Simulation summary

RPBE//rev-vdW-DF2 run on the reaction CN* → C* + N* on Co/Si-terminated CoSi2(110) finished: activation barrier from the adsorbed reactant = 1.48 eV
optB88-vdW//rev-vdW-DF2 run on the reaction RhCl(CO)2* → RhCl(CO)* + CO* on Rh(211) precovered with 5.6 Cl per nm², 1.07 nm² cell (remark: the same calculation in rev-vdW-DF2 missed its lab check on clean surfaces' barriers; the layer rearranges into a higher form than its reference, and a lower one may exist) finished: activation barrier from the adsorbed reactant = 0.45 eV, energy of the transition state less that on the clean surface, both relative to the gas = 1.66 eV